Simulation summary

Task: estimate the PET-OMat-S (machine-learned potential) result for cobalt nickel gallium germanide (CoNi3Ga4Ge4) (I-42m).
Answer: polycrystalline shear wave velocity 2.519 km/s and θD from elastic constants 341.1 K

Q: What does PET-MAD-S 1.6 (machine-learned potential) give for AgAuCuVTe4 (P222)?
A: The polycrystalline shear wave velocity is 1.282 km/s and the θD from elastic constants is 138.2 K.

Task: estimate the PBEsol result for MgAs2O6 (C2/m).
Answer: polycrystalline shear wave velocity 3.007 km/s and θD from elastic constants 427.0 K

Q: What does PET-OMAD-S (machine-learned potential) give for yttrium lutetium tungsten oxide (Y4Lu2WO12) (P-1)?
A: The polycrystalline shear wave velocity is 3.092 km/s and the θD from elastic constants is 434.8 K.

Task: estimate the r²SCAN result for B4P2AsSb (P-4m2).
Answer: polycrystalline shear wave velocity 5.412 km/s and θD from elastic constants 740.4 K

Q: What does MACE-MPA-0 (machine-learned potential) give for intermetallic Ti2VRh9 (P-3m1)?
A: The polycrystalline shear wave velocity is 3.439 km/s and the θD from elastic constants is 470.6 K.

Q: What does LDA give for strontium calcium tin oxide (Sr5CaSn2O2) (I4/mmm)?
A: The polycrystalline shear wave velocity is 2.939 km/s and the θD from elastic constants is 331.8 K.

Task: estimate the PET-MAD-S 1.6 (machine-learned potential) result for aluminum gallium telluride (AlGa3Te4) (Pm-3m).
Answer: polycrystalline shear wave velocity 2.267 km/s and θD from elastic constants 256.7 K

Task: estimate the r²SCAN result for Li2BaSnTe2Se2 (Fmm2).
Answer: polycrystalline shear wave velocity 1.757 km/s and θD from elastic constants 186.5 K

Q: What does PET-OMAD-S (machine-learned potential) give for B3As2N (Cmc2_1)?
A: The polycrystalline shear wave velocity is 5.612 km/s and the θD from elastic constants is 837.6 K.

Task: estimate the PBEsol result for Sn3TeSeI2 (Cm).
Answer: polycrystalline shear wave velocity 1.360 km/s and θD from elastic constants 138.3 K

Task: estimate the MACE-MPA-0 (machine-learned potential) result for strontium nickel silver silicide (Sr2NiAgSi6) (Amm2).
Answer: polycrystalline shear wave velocity 2.805 km/s and θD from elastic constants 352.1 K

Q: What does PET-OMat-S (machine-learned potential) give for intermetallic TaV3Sn4 (Amm2)?
A: The polycrystalline shear wave velocity is 2.294 km/s and the θD from elastic constants is 278.7 K.

Task: estimate the PET-OMat-S (machine-learned potential) result for InGa3S4Te2 (P1).
Answer: polycrystalline shear wave velocity 1.977 km/s and θD from elastic constants 213.9 K

Task: estimate the PBEsol result for LuCoF6 (R-3).
Answer: polycrystalline shear wave velocity 2.129 km/s and θD from elastic constants 273.8 K

Task: estimate the MACE-MPA-0 (machine-learned potential) result for Ag2ZnSiS2TeSe (P1).
Answer: polycrystalline shear wave velocity 1.771 km/s and θD from elastic constants 204.3 K